DFT results

the aqueous conversion of [MoO2(C2H4NO2)(OH)(H2O)] (distorted octahedral, singlet, ligand bound by 1 amine N and 1 carboxyl O) to [MoO3(C2H5NO2)] (tetrahedral, singlet, ligand bound by 1 carboxyl O, protonated at amine N) (balanced by liquid water; ligand, in any protonation state: glycinate) was studied in PBE0-D3(BJ)/SMD//B3LYP-D4 with no outer waters (remark: not checked against measurements), where its standard Gibbs energy change at 25 °C equals -3.0 kJ/mol.
a polar o-phase (Pca21) Hf₀.₅Zr₀.₅O₂ (010) film with 6 layers of metal ions and vacuum on both sides (polar axis c, Hf and Zr in alternate planes, with 2 NH3 taken up on each face per 27 Å² cell) was studied in r2SCAN+rVV10 (remark: not checked against measurements), where its surface stress along the cell's 5.06 Å edge (positive if tensile) equals -1.60 N/m, its surface stress perpendicular to the cell's 5.06 Å edge (positive if tensile) equals -0.27 N/m and its magnitude of the shear surface stress along the cell's 5.06 Å edge equals 0.08 N/m.
One triplet O2 molecule in hydrogen-free a-SiOC containing 9 at.% carbon (Si₄₂C₁₀O₆₄ cell) (at one cell's bottleneck, in a ring of 12 Si, 1 C and 11 O atoms, centred 2.94 Å from the nearest atom of the undisturbed glass, closest contact O to O 2.63 Å) was studied in rev-vdW-DF2 on r2SCAN+rVV10 geometries (remark: not checked against measurements; the glass is a bond-switching model; the search can miss sites where the gas takes an electron or reacts; the barrier is only a lower bound for its path), where its barrier to permeation (highest point of the easiest path through the glass, relative to the free gas) equals 0.08 eV and its barrier to diffusion (highest point of the easiest path through the glass, relative to the lowest site) equals 0.33 eV.
An interstitial fluorine atom in wurtzite gallium nitride (charge +1, C1 symmetry, local vibrational mode: the 2nd highest of 2, in a phonon gap) was studied in r2SCAN, where its share of the mode's kinetic energy (on an N 1.52 Å from the defect's F) equals 0.39, its share of the mode's kinetic energy (on the defect's F) equals 0.38, its share of the mode's kinetic energy (on a Ga 1.92 Å from the defect's F) equals 0.13 and its angle of the motion from the c axis (for the defect's F) equals 25 degrees.
SiH₂I₂(a) → SiH₂I(a) + I(a) on the Si-terminated (101̄2) face of TaSi₂ was studied in harmonic transition-state theory on rev-vdW-DF2 (remark: this method missed its lab check on barriers; it probably has a faster way to split), where its log10 of the forward rate constant in s⁻¹ (200 °C) equals 11.1, its log10 of the forward rate constant in s⁻¹ (300 °C) equals 11.2, its log10 of the forward rate constant in s⁻¹ (400 °C) equals 11.3 and its log10 of the reaction probability per collision from the gas (300 °C) equals 0.0.
a freestanding (111)-oriented monoclinic ZrO₂ (P21/c) thin film with a thickness of 5 cation layers (with 2 H2O taken up on each face per 49 Å² cell) was studied in LDA on r2SCAN+rVV10 geometries (remark: not checked against measurements), where its energy relative to the bulk monoclinic (P21/c) phase and free H2O at 0 K equals 73.6 meV per cation.
Within HSE06 on r2SCAN geometries, interstitial La in amorphous Al₂SiO₅ (charge 0, mean over cells' lowest sites) (remark: not checked against measurements; a learned potential made the glass; charge or spin leaves the guest in some cells) is found to have a solution energy (against a free La atom) of -4.42 eV.
Within r2SCAN, an O atom (of a hydroxyl; neighbours Zn at 2.03 Å (which has 4 O), Zn at 2.05 Å (4 O), Zn at 2.17 Å (3 O); H at 0.966 Å; 0.97 Å from the defect) at an O vacancy holding two H (charge +2; as one H on metal and a hydroxyl; the missing O was bonded to 1 In, 2 Ga and 1 Zn; nearest metals Zn at 1.8 Å, In at 2.0 Å, Ga at 2.4 Å, Ga at 2.8 Å and Ga at 3.2 Å) in amorphous oxide with a metal composition of In:Ga:Zn = 1:2:1 (remark: such values missed their lab check; a learned potential made the glass; includes a lasting rearrangement of the glass) is found to have a quadrupole coupling C_Q of ¹⁷O of -6.78 MHz and a field-gradient asymmetry η of 0.27.
wurtzite AlN containing 16.7 at.% scandium relative to total cations ((0001) film at -3% biaxial strain, one quasi-random Al40Sc8N48 cell) was studied in LDA (remark: not checked against measurements), where its static permittivity perpendicular to c (at fixed strain) equals 8.69 and its static permittivity along c (at fixed strain) equals 10.27.
Within r2SCAN+rVV10//rev-vdW-DF2, the Al(N(CH₃)₂)Cl fragment adsorbed on the (110) surface of RhAl terminated by both aluminum and rhodium (remark: the same calculation in rev-vdW-DF2 missed its lab check) is found to have a formation energy (against Al(s), CH4(g), NH3(g), HCl(g) and H2(g)) of -1.72 eV.
Within HSE06, an interstitial chlorine atom in silicon-I (charge +1) (remark: from a small supercell, whose images affect the defect strongly; rough, as an atom is too loosely held to be harmonic) is found to have an on-site force constant of Cl (softest direction) of 0.9 eV/Å², an on-site force constant of Cl (intermediate direction) of 7.1 eV/Å² and an on-site force constant of Cl (stiffest direction) of 22.1 eV/Å².
Within rev-vdW-DF2, N adatom overlayer on W(110) (1.14 nm² cell) (remark: the surface itself rearranges) is found to have a mean formation energy per adsorbate (14.9 per nm², against N2(g)) of -1.23 eV and a mean formation energy per adsorbate (15.8 per nm², against N2(g)) of -1.09 eV.
A surface C atom (bonded to 3 H, and to N of the adsorbate; 2.4 Å above the adsorbate-free surface's top heavy atom) beside reacted NF3 (split into CH3F2N (with CH3 from the slab, with no bond to the surface) and F (on Si)) on am-SiO₂ with a surface concentration of 4.1 Si-CH₃ moieties per nm² (coverage 0.69 per nm²) was studied in HSE06 ΔSCF on r2SCAN+rVV10 geometries (remark: its lab check passed, but had no case like this; one small patch, and a learned potential made the glass; other products may be lower), where its core-level C 1s binding energy (from the vacuum level of the adsorbate-free surface, calibrated to one measured line) equals 291.97 eV.
O adatom on Rh(111) precovered with 4.0 CHC per nm² (1.01 nm² cell) was studied in rev-vdW-DF2 (remark: the surface itself rearranges), where its shortest bond from adsorbate O to surface Rh equals 1.99 Å.
Within HSE06, a silicon atom occupying a gallium lattice site paired with a vacancy on the oxygen sublattice in IGZO (P2/m, no. 10) (with its cations ordered, in its lowest form at each charge) (remark: not checked against measurements) is found to have a relaxation volume (charge +1, Fermi level at the valence band top) of -7.4 Å³, a relaxation volume (charge +1, Fermi level at the conduction band bottom) of -3.7 Å³, a slope of the formation energy with tensile biaxial strain in the (001) plane (charge +1, Fermi level at the valence band top) of 247 meV/% and a slope of the formation energy with tensile strain under uniaxial stress along [100] (charge +1, Fermi level at the valence band top) of 65 meV/%.
Within r2SCAN+rVV10, polar orthorhombic (Pca21) Hf0.5Zr0.5O2 with Mn on 3.12% of the cation sites and compensating vacancies on 1.56% of the O sites (stress-free, one quasi-random Zr16Hf15MnO63 cell) (remark: not checked against measurements) is found to have a lattice constant a of 5.245 Å, a lattice constant b of 5.037 Å and a lattice constant c of 5.077 Å.
Within r2SCAN+rVV10, LaLuO₃ perovskite ((001) film at +2% biaxial strain, space group P21/m, pseudocubic axes a ≤ b) (remark: not checked against measurements) is found to have a lattice constant a of 4.233 Å, a lattice constant b of 4.233 Å, a lattice constant c of 4.088 Å, a volume per formula unit of 73.22 Å³, a mean bond angle at the anions that join octahedra of 142.8 degrees and a largest deviation of a cell angle from 90° of 1.8 degrees.
Within PBEsol on r2SCAN geometries, Ga interstitial in carbon-doped oxide (SiCOH) with CH3:Si = 2:3 (mean over cells' lowest sites) (remark: not checked against measurements; the glass is a bond-switching model; inside a band) is found to have a transition level above valence band (+2/+1) of -0.52 eV.
Within DLPNO-CCSD(T)/CBS//B3LYP-D4 plus ωB97M-V/SMD solvation with no outer waters, the aqueous ligand substitution [MoO₃(C₂H₄NO₂)(H₂O)]⁻ + C₂H₅NO₂ → [MoO₃(C₂H₄NO₂)(C₂H₅NO₂)]⁻ + H₂O (ligand, in any protonation state: glycinate) (remark: not checked against measurements, and ωB97M-V/SMD's mean absolute error on binding constants is 8.1 log units) is found to have a log10 of the equilibrium constant at 25 °C of 0.4.
the [Cu(C₄H₃O₆)(H₂O)₃]⁻ anion in water (square pyramidal, doublet, ligand bound by 1 alcohol O and 1 carboxyl O, protonated at alcohol O; ligand, in any protonation state: L-tartrate) was studied in ωB97M-V/SMD//B3LYP-D4 with no outer waters, where its HOMO energy equals -8.877 eV, its LUMO energy (may be a diffuse state) equals -0.110 eV, its continuum solvation energy equals -445.9 kJ/mol and its dipole moment (about the center of mass) equals 22.17 D.
Cu7Cd4As (Pnnm) (r2SCAN structure, axes c < a < b) was studied in r2SCAN, where its mean Fermi velocity equals 6.39 ×10⁵ m/s.
Within r2SCAN+rVV10, hexafluoroacetylacetone (enol) adsorbed on 4H-SiC(0001), with one H on each top Si atom (coverage 1.02 per nm², intact) is found to have a deformation energy of the surface of 0.00 eV, a deformation energy of the adsorbate of 0.01 eV, an interaction energy of the deformed adsorbate and surface of -0.44 eV and a nonlocal dispersion term of the adsorption energy of -0.37 eV.
Within PBEsol on r2SCAN geometries, the sulfur vacancy at the (0001) I2 stacking fault in cadmium sulfide (P6₃mc, no. 186) (charge 0) (remark: not checked against measurements) is found to have a segregation energy (on the site nearest the fault plane, negative if bound) of 0.023 eV and a segregation energy (on the lowest site near the fault, negative if bound) of -0.003 eV.
Within rev-vdW-DF2, NF₃ over Ir(111) partly covered by a (2×2) O adlayer of one-quarter monolayer in fcc threefold hollows (coverage 0.98 per nm², intact) (remark: not checked against measurements; at best metastable, as a reacted form is lower in r2SCAN+rVV10) is found to have an adsorption energy (negative if bound) of -0.42 eV.